O monovacancy with additional H and F near the interface of amorphous InGaZnO4 capped with amorphous SiO2 (model 2), within non-crystalline SiO2, 1.7 Å from interface no. 1
functional: HSE06
remark: one site in one model; includes a wider rearrangement of the stack; the defect moves or rebonds away from this site; not checked against measurements
reaction energy for passivation with H2 and F2 molecules as sources and sinks of atoms (negative if exothermic), E_F at mid-gap of amorphous InGaZnO4: -4.90 eV
passivation reaction energy (negative if exothermic) from HF (Fermi level at mid-gap of amorphous InGaZnO4): -2.00 eV